At the DFT-r2SCAN level, the (100) surface of Pt7Sn3 (C2/m) shows a vacuum work function of 4.5 eV.

According to DFT-r2SCAN, the (100) facet of ZrTi2N (Cmmm) has a vacuum work function of 4.2 eV.

At the DFT-r2SCAN level, the (100) facet of Tm3Sc2Ru2 (C2/c) shows a vacuum work function of 2.6 eV.

At the DFT-r2SCAN level, the (013) facet of MgCuZn (Imma) shows a vacuum work function of 4.1 eV.

At the DFT-r2SCAN level, the (100) facet of CaLaCu4 (C2/m) shows a vacuum work function of 2.6 eV.

According to DFT-r2SCAN, the (0001) facet of Ni3Ga3Sn (P-3m1) (treated as non-magnetic) has a vacuum work function of 4.4 eV.

According to r²SCAN+rVV10, the (10-13) surface of Sc5ZrN4 (P-3m1) has a vacuum work function of 3.0 eV.

According to DFT-r2SCAN, the (130) facet of Ti3CuO (Cmcm) has a vacuum work function of 3.8 eV.

At the DFT-PBEsol level, the (112) surface of YbRh2Ge2 (P4/nmm) shows a vacuum work function of 4.3 eV.

At the DFT-r2SCAN level, the (100) facet of Sc3ThZrCN4 (C2/m) shows a vacuum work function of 1.6 eV.

According to DFT-r2SCAN, the (105) facet of CaPd2Ga2 (I4/mmm) has a vacuum work function of 3.6 eV.

At the DFT-r2SCAN level, the (110) surface of MgAlHf2N4 (P4/mmm) shows a vacuum work function of 2.1 eV.